Simulation summary

LDA gives tetragonal Al5Ir4Ta [#123] a density of states within about 0.2 eV of the Fermi energy of 0.256 states/eV per atom. HSE06 gives rhombohedral NiTiSi4 [#166] ([11-20] axis strained uniaxially by -0.75%) a theoretical bandgap of 0.00 eV.